DFT results

Q: What does optB86b-vdW give for TiCu7 [No. 225]?
A: The magnetization M is 0.1 μ_B/atom.

Task: estimate the HSE06 result for RbFeF6 [No. 166].
Answer: magnetization M 0.4 μ_B/atom

Q: What does HSEsol give for TiFeNiAl [No. 216] (under biaxial strain of +4.5% in the (001) plane) (remark: doubtful)?
A: The magnetization M is 0.2 μ_B/atom.

Task: estimate the PBEsol+SOC result for CrMn2Si [No. 225] (at the lattice parameters of WMn2Si) (remark: doubtful).
Answer: magnetization M 0.0 μ_B/atom